First-principles data

According to r²SCAN, an O atom (bonded to 2 Ga and 1 Zn; 2.81 Å from the defect) at interstitial H (charge -1; as H on metal; nearest metals Zn at 1.6 Å, Ga at 1.7 Å, Zn at 3.0 Å, Zn at 3.2 Å and Ga at 3.3 Å) in amorphous InGaZnO4 (remark: not checked against measurements; a learned potential made the glass; usually not the lowest form at this charge; without the cell's charged background, about 0.2 eV higher per unit of positive charge; with the core hole its sign may differ) has an O 1s BE shift (initial state only) vs. mean O BE of the defect-free film of -0.48 eV and an O 1s binding energy shift without final-state effects, relative to the same atom in the absence of the defect of 0.09 eV.
According to r²SCAN, an O atom (bonded to 3 In; 2.10 Å from the defect) at an O vacancy (charge +2; the missing O was bonded to 3 In; nearest metals In at 2.2 Å, In at 2.4 Å, In at 2.6 Å, In at 3.2 Å and In at 3.6 Å) in glassy In2O3 (remark: not checked against measurements; a learned potential made the glass; without the cell's charged background, about 0.2 eV higher per unit of positive charge; with the core hole its sign may differ) has an O 1s BE shift (initial state only) vs. mean O BE of the defect-free film of 0.14 eV and an O 1s binding energy shift without final-state effects, relative to the same atom in the absence of the defect of 0.38 eV.
At the r²SCAN level, an O atom (bonded to 2 In and 1 Ga; 2.55 Å from the defect) at interstitial H (charge -1; as H on metal; nearest metals In at 1.9 Å, Zn at 2.0 Å, In at 2.0 Å, Ga at 3.2 Å and In at 3.5 Å) in amorphous In-Ga-Zn oxide (In:Ga:Zn = 4:1:1) (remark: not checked against measurements; a learned potential made the glass; usually not the lowest form at this charge; without the cell's charged background, about 0.2 eV higher per unit of positive charge; with the core hole its sign may differ) shows an O 1s BE shift (initial state only) vs. mean O BE of the defect-free film of -0.15 eV and an O 1s binding energy shift without final-state effects, relative to the same atom in the absence of the defect of -0.20 eV.
According to r²SCAN, an O atom (bonded to 1 In, 1 Ga and 1 Zn; 2.77 Å from the defect) at an O vacancy (charge 0; the missing O was bonded to 3 In and 1 Ga; nearest metals In at 1.8 Å, Ga at 1.9 Å, In at 2.6 Å, In at 3.4 Å and In at 3.6 Å) in amorphous multicomponent oxide with In, Ga and Zn cations in a mole ratio of 2:1:1 (remark: not checked against measurements; a learned potential made the glass; with the core hole its sign may differ) has an O 1s BE shift (initial state only) vs. mean O BE of the defect-free film of -0.40 eV and an O 1s binding energy shift without final-state effects, relative to the same atom in the absence of the defect of -0.12 eV.